DFT results

## gas-phase dissociative ionization e⁻ + Mo(NCMe)2 → Mo(NCMe)⁺ (rearranged) + MeCN + 2 e⁻, NCMe: acetonitrile
ωB97M-V//ωB97X-D3(BJ) results
remark: not checked against measurements
0 K thermochemical threshold energy: 5.87 eV

## α-cristobalite SiO₂(101) surface with 4.9 single silanol groups per nm², C atom (in C8H19HfN2; bonded to 3 H and C; one of 4 alike) of the adsorbed product of the step O-Hf(NEt2)3* → O-Hf(NEt2)(NEtCHMe)* + HNEt2 (earlier: Hf(NEt2)4 binds at O-H and loses NEt2 as HNEt2), adsorbate coverage of 0.61 per nm²
PBEsol ΔSCF on r2SCAN+rVV10 geometries results
remark: its lab check passed, but had no case like this; the product may have lower forms
EB(C 1s) (adsorbate-free surface E_vac = 0, calibrated to one experimental line): 289.87 eV

## single Mo adatom on hydroxylated α-Al2O3(0001), with 15.3 bridging OH per nm², adsorption only, no surface reaction
DFT (PBEsol) results
remark: the same calculation in r2SCAN+rVV10 missed its lab check; rests on an intact structure that is metastable against reacting with the surface
Eb = E_slab + E_atom − E_slab+atom: 0.43 eV

## the reaction BC* → B* + C* on Ru(0001)
harmonic transition-state theory on rev-vdW-DF2 results
remark: this method missed its lab check on barriers
log10 kf(200 °C) in s⁻¹: 3.5
log10 kf(300 °C) in s⁻¹: 5.2
log10 kf(400 °C) in s⁻¹: 6.4
log10 of the reverse rate constant in s⁻¹ at 300 °C, per site at unit coverages: 3.8

## gas-phase reaction Ru(mmp)3 → Ru(mmp)2 + mmp, mmp: 1-methoxy-2-methyl-2-propoxo
a collision-limit estimate on ωB97M(2)//PBE0-D3(BJ) results
remark: not checked against measurements
log10 k∞ (s⁻¹), upper bound, 200 °C: -13.5
log10 k∞ (s⁻¹), upper bound, 300 °C: -7.3
log10 k∞ (s⁻¹), upper bound, 400 °C: -3.0

## the fcc Cu(111) / 6 atomic planes of rock-salt TiN(001) / fcc Cu(111) junction, listed from the bottom up, matched at 5:3:5 surface cells, strained by up to 2.3%, each crystal's close-packed rows turned from the last one's by 14° then 14°, the two leads aligned
RPBE results
remark: the same calculation in r2SCAN missed its lab check; an idealized interface
Wa of the upper Cu/TiN interface: 0.71 J m-2

## H/Si(111) at a coverage of one H on every top-layer Si atom, etch step (*Si)SiH(OH)2 + HCl(g) → *SiH + SiHCl(OH)2(g) (HCl breaking the last Si-Si back bond), A_cell = 1.15 nm²
transition-state theory on HSE06-D3(BJ)//r2SCAN+rVV10 results
remark: r2SCAN+rVV10 missed its lab check on barriers
log10 of the forward rate per vacant site (s⁻¹) from the gas at a reactant partial pressure of 1 Torr and 25 °C: -15.2
log10 of the forward rate per vacant site (s⁻¹) from the gas at a reactant partial pressure of 1 Torr and 250 °C: -7.9
log10 of the forward rate per vacant site (s⁻¹) from the gas at a reactant partial pressure of 1 Torr and 600 °C: -3.9
log base 10 of the per-second reaction rate constant of the adsorbed species at 25 °C: -10.6
log base 10 of the per-second reaction rate constant of the adsorbed species at 250 °C: -1.2
log base 10 of the per-second reaction rate constant of the adsorbed species at 600 °C: 3.7

## Al(CH₃CH(CH₃)O)(C₂H₅)₂ adsorbed on the aluminum-terminated (110) surface of γ-phase TiAl
detailed balance with unit sticking on rev-vdW-DF2 results
remark: this method missed its lab check on binding energies; some starts fell apart, so it may be short-lived
log10 of the desorption rate constant in s⁻¹ at 200 °C: -1.2
log10 of the desorption rate constant in s⁻¹ at 300 °C: 2.5
log10 of the desorption rate constant in s⁻¹ at 400 °C: 5.0

## w-AlN:B with B at 8.33% of cation sites, (0001) film, +2% biaxial strain, one Al₄₄B₄N₄₈ SQS, lowest-barrier unconstrained switching path found, 48 f.u.
DFT-LDA results
remark: not checked against measurements
activation barrier for ferroelectric switching: 80.2 meV per formula unit

## Pt(111)/amorphous HfO₂/Pt(111) stack, O atom (bonded to 4 Hf at 2.12 to 2.25 Å; 5.2 Å into the amorphous HfO2 from the electrode's outer plane) in a stack
r2SCAN ΔSCF results
remark: atoms' shifts narrowly missed their lab check; one small model of the interface; the stack has a lower, rebuilt form; the shift's zero is unsure by a few tenths of an eV
oxygen 1s binding energy minus its average over the amorphous HfO₂ region 3 to 5.5 Å away from the metal: -0.29 eV

## non-crystalline In–Ga–Zn oxide with [In]:[Ga]:[Zn] = 5:1:6, O atom (bonded to 4 Zn; 2.75 Å from the defect) at interstitial H (charge +1; as a hydroxyl; nearest metals Zn at 2.5 Å, Zn at 2.6 Å, In at 2.6 Å, In at 2.6 Å and In at 2.8 Å)
HSE06 on r2SCAN geometries results
remark: such values missed their lab check; a learned potential made the glass
¹⁷O quadrupolar coupling constant C_Q: -2.81 MHz

## (111)-oriented SrTiO₃/BaTiO₃ perovskite superlattice, 1/3 cation-layer stacking, stress-free R3m structure, apc ≤ bpc ≤ cpc, monodomain, fixed strain, T = 0 K
DFT-LDA results
remark: the same calculation in r2SCAN+rVV10 missed its lab check; functionals disagree over twofold along one direction; the cell is polar, so this may be a frozen ferroelectric's response; omits the quantum motion that keeps real SrTiO3 non-polar
average static permittivity ⟨εs⟩: 156
ε⊥(ω = 0) normal to the layers: 84.9
static relative permittivity along the a axis: 170
total (electronic + ionic) dielectric constant along b: 149
static dielectric tensor component εcc: 149

## reaction H2* → 2 H* on Si-terminated hexagonal MoSi2(10-11)
rev-vdW-DF2 results
remark: this method missed its lab check
activation barrier relative to the adsorbed reactant: 0.70 eV
transition-state energy relative to the gas-phase reactant: 0.64 eV

## CaAl₄ (I4/mmm), Ca substituting for Al in an off-center position, 4e sublattice of Al
r2SCAN meta-GGA results
remark: may depend on the cell's size
point-defect relaxation volume from a 180-site supercell calculation: 26.4 Å3
distance from the point-defect atom to the closest aluminum atom: 2.87 Å
distance of the Ca defect atom from the centre of its site: 0.76 Å

## [Fe(CH₃O₃S)(H₂O)₅]²⁺(aq), octahedral, sextet, ligand bound by 1 sulfuryl O; ligand, in any protonation state: methanesulfonate
ωB97M-V/SMD//B3LYP-D4 with no outer waters results
Wiberg bond order from Fe to the ligand's sulfuryl O: 0.41
smallest WBI between Fe and a coordinated water molecule: 0.23
largest Fe–O(water) Wiberg bond index: 0.27

## dissociation of adsorbed CHNH₂ into adsorbed NH₂ and CH on Si-terminated ZrSi₂(021) (lattice parameters c < a < b)
rev-vdW-DF2 results
r(C···N) of the scissile bond in the transition structure: 1.83 Å
modulus of the imaginary harmonic frequency of the transition structure on a rigid slab: 565 1/cm
Bader charge on the adsorbate in the transition state (net): -1.33 e
ZPE correction to Ea,fwd: -0.10 eV

## non-crystalline In–Ga–Zn oxide with [In]:[Ga]:[Zn] = 2:2:1, O atom (bonded to 1 In and 2 Ga; 2.66 Å from the defect) at interstitial H (charge +1; as a hydroxyl; nearest metals In at 2.3 Å, Ga at 2.6 Å, In at 2.6 Å, In at 2.7 Å and Ga at 2.9 Å)
r2SCAN meta-GGA results
remark: such values missed their lab check; a learned potential made the glass
¹⁷O quadrupolar coupling constant C_Q: 5.06 MHz
EFG tensor asymmetry: 0.73

## gas-phase reaction ZrF(NMe2)3 → Zr(NMe2)3 + F
a collision-limit estimate on ωB97M(2)//PBE0-D3(BJ) results
remark: not checked against measurements
log10 k∞ (s⁻¹), upper bound, 200 °C: -55.7
log10 k∞ (s⁻¹), upper bound, 300 °C: -43.0
log10 k∞ (s⁻¹), upper bound, 400 °C: -34.1

## tetragonal P42/nmc Hf₀.₅Zr₀.₅O₂ with Ge substituting 6.25% of the cations, in-plane cell vectors of the polar phase's (111) plane scaled by -2% biaxial strain, own orientation of lowest energy, one special quasi-random Hf₁₅Zr₁₅Ge₂O₆₄ cell
r2SCAN meta-GGA results
remark: the same calculation in r2SCAN+rVV10 missed its lab check; the tetragonal cell is distorted, and is tetragonal only on average
relative energy with respect to the ferroelectric Pca2_1 film: -24.8 meV per formula unit

## InGaZnO₄ (amorphous, quench rate = 270 K/ps), Zn atom (bonded to 5 O; 3.30 Å from the defect) at an O vacancy holding one H (charge -1; as H on metal; the missing O was bonded to 1 In, 1 Ga and 2 Zn; nearest metals Ga at 1.9 Å, Zn at 2.1 Å, In at 2.3 Å, Ga at 2.4 Å and Zn at 2.5 Å)
LAK on r2SCAN geometries results
remark: such values missed their lab check; a learned potential made the glass; metals trap two of the electrons, and in HSE06 such forms are almost never as stable as charge +1
⁶⁷Zn quadrupole coupling constant (C_Q): 25.6 MHz

## outward diffusion of H at the Ru/Si-terminated CsCl-type RuSi(110) surface, 1.4 H atoms/nm², from the lowest-energy site at a depth of 2.15–4.3 Å to the lowest-energy site within 2.15 Å below the surface
r2SCAN+rVV10 on rescaled rev-vdW-DF2 geometries results
remark: not checked against measurements
energy barrier for the entire pathway, neglecting zero-point vibrational energy: 0.17 eV

## Si vacancy near the interface of SiO₂ on the (0001) and (000-1) faces of 4H-SiC, SiC side of interface 2 between C-face 4H-SiC(0001̄) and SiO₂, depth 1.3 Å, site with bonds to 4 C
r2SCAN meta-GGA results
remark: one site in one model; a metastable level in HSE06; the defect moves or rebonds away from this site; the same calculation in HSE06 missed its lab check
(+1/0) charge transition level above the VBM of 4H-SiC: 2.26 eV
(0/-1) charge transition level above the VBM of 4H-SiC: 1.98 eV

## cyclo[C(CCH)CCHCHCH] adsorbed on Al/Co-terminated CoAl(110)
rev-vdW-DF2 results
total net Bader charge summed over the adsorbate atoms: -1.97 e
ΔWF on adsorption, 0.91 nm² per adsorbate: -0.47 eV
maximum harmonic vibrational wavenumber of the adsorbate: 3125 1/cm

## polar orthorhombic HfO₂ doped with 6.25% Ce (cation-site basis), dopant-ordered by filling adjacent cation planes perpendicular to the Pca2_1 c axis in turn, zero external stress, Hf₃₀Ce₂O₆₄ periodic cell, one domain, index 1 for the long axis and 3 for the polar axis, pointing along P relative to fluorite
r2SCAN+rVV10 results
remark: not checked against measurements
stiffness coefficient C44: 96 GPa
stiffness coefficient C55: 93 GPa
stiffness coefficient C66: 134 GPa

## fragmentation Ta(CH₃)₂NCl₂(a) → Ta(CH₃)NCl₂(a) + CH₃(a) on (101̄1)-oriented ε-TaN with nitrogen termination
harmonic transition-state theory on rev-vdW-DF2 results
remark: this method missed its lab check on barriers
log10 kf(200 °C) in s⁻¹: 9.6
log10 kf(300 °C) in s⁻¹: 10.2
log10 kf(400 °C) in s⁻¹: 10.7
log10 of the reverse rate constant in s⁻¹ at 300 °C, per site at unit coverages: 0.0

## non-crystalline In–Ga–Zn oxide with [In]:[Ga]:[Zn] = 1:1:2, O atom (neighbours Ga at 1.85 Å (which has 4 O), In at 2.08 Å (5 O), In at 2.19 Å (4 O); 3.57 Å from the defect) at an O vacancy (charge 0; the missing O was bonded to 1 In, 1 Ga and 2 Zn; nearest metals Zn at 1.6 Å, In at 1.9 Å, Zn at 2.3 Å, Ga at 2.5 Å and Zn at 3.2 Å)
HSE06 on r2SCAN geometries results
remark: such values missed their lab check; a learned potential made the glass; it may ionize in a larger cell; includes a lasting rearrangement of the glass
¹⁷O quadrupolar coupling constant C_Q: 4.65 MHz
EFG tensor asymmetry: 0.57

## clean TiN(100), reaction [C5H4N]* + Mo(PhEt)2 → [C5H4N]Mo(PhEt)* + PhEt (Mo(PhEt)2 = bis(ethylbenzene)molybdenum) at a full inhibitor layer of pyridine (bound by pyridine → C5H4N* + ½ H2; 4.5 per nm²), lateral cell area 1.78 nm², under 10 Pa of gas
transition-state theory on r2SCAN+rVV10 results
remark: not checked against measurements; a structure isn't fully relaxed; from a constrained structure, not a true saddle; its electronic state is in doubt; the final products' energy is unknown; with estimated vibrations
log10 of the net rate per site in s⁻¹ at 150 °C, for this reaction in the absence of competing ones: -65.6
log10 of the net rate per site in s⁻¹ at 250 °C, for this reaction in the absence of competing ones: -53.5
log10 of the net rate per site in s⁻¹ at 350 °C, for this reaction in the absence of competing ones: -45.1

## the reaction H2* → 2 H* on Ni-terminated δ-Ni2Si(100) (axes b < a < c)
optB88-vdW//rev-vdW-DF2 results
remark: not checked against measurements
reaction energy relative to isolated adsorbed species, without coadsorbate interactions: 0.09 eV

## non-crystalline In–Ga–Zn oxide with [In]:[Ga]:[Zn] = 2:1:2, Ga atom (bonded to 4 O at 1.79 to 1.88 Å), defect-free, melt-quenched sample 3
r2SCAN with semicore states results
remark: such values missed their lab check; a learned potential made the glass
⁷¹Ga C_Q: -20.0 MHz

## In-Zn-O in the amorphous phase (In:Zn at. ratio 5:1), In atom (neighbours O at 2.07, 2.10, 2.20, 2.22 and 2.23 Å; H at 2.11 Å; nearest metal Zn at 2.96 Å; 2.07 Å from the defect) at an O vacancy holding two H (charge +1; as two H on metals; the missing O was bonded to 3 In; nearest metals In at 2.1 Å, In at 2.1 Å, In at 2.2 Å, Zn at 3.3 Å and Zn at 3.4 Å)
r2SCAN meta-GGA results
remark: a learned potential made the glass; the structure isn't a minimum in HSE06; this form is never the stable one in HSE06
Ns↑ − Ns↓ in the atom's PAW sphere: -0.001 electrons
np↑ − np↓ within the atomic PAW sphere: -0.002 electrons
local d spin magnetization in the PAW sphere: 0.001 electrons

## BF3 adsorbed on hydroxylated wurtzite ZnO(10-10), with 3.0 terminal OH, 3.0 bridging OH and 3.0 H2O per nm², coverage 0.75 per nm², intact
ωB97M-V//r2SCAN+rVV10 results
remark: not checked against measurements
adsorption energy (negative if bound): -1.56 eV

## Ir (iridium) (Fm3̄m), under uniaxial tension along [111], all other stress components relaxed
r2SCAN meta-GGA results
remark: not checked against measurements; approximate; only a few wavevectors were tested
ideal strength (true stress, limited by phonon instability): 37.3 GPa
engineering strain at which the crystal first becomes unstable in tension: 7.5 %